DFT results

zinc-blende GaP [F-43m], Cd on Ga's site next to Mg on Ga's site, charge -1, spin 1/2, about Cs symmetry, nucleus: P with 2 Ga at 2.30 to 2.31 Å, 1 Mg at 2.49 Å and 1 Cd at 2.52 Å, with the most spin by HSE (remark: the isotropic part lacks core polarization) -> smallest-magnitude principal value of the ³¹P hyperfine tensor -64.4 MHz, ³¹P principal hyperfine coupling constant (intermediate in magnitude) -67.1 MHz, largest-magnitude eigenvalue of A(³¹P) 326 MHz
zinc-blende InP [F-43m], S on P's site next to a vacancy of P, charge +1, spin 1/2, about C1 symmetry, nucleus: P with 4 In at 2.54 to 2.56 Å, 2.56 Å from the atom with the most spin by HSE (remark: this charge is never the stable one; the isotropic part lacks core polarization) -> smallest-magnitude principal value of the ³¹P hyperfine tensor 107 MHz, ³¹P principal hyperfine coupling constant (intermediate in magnitude) 110 MHz, largest-magnitude eigenvalue of A(³¹P) 179 MHz